Computed values

Formula	Symmetry	System	Theory	Cell parameter a [angstrom]	Unit cell dimension c [angstrom]	D_calc [g/cm^3]	Mean nearest-neighbour (NN) spacing [angstrom]	Minimum distance from F to its nearest neighbors [angstrom]	Largest F–ligand distance in the first coordination shell [angstrom]
Cd2NF	R-3m	+0.5% uniaxial strain along [0001]	DFT-PBEsol	3.435	16.61	7.568	2.364	2.547	2.547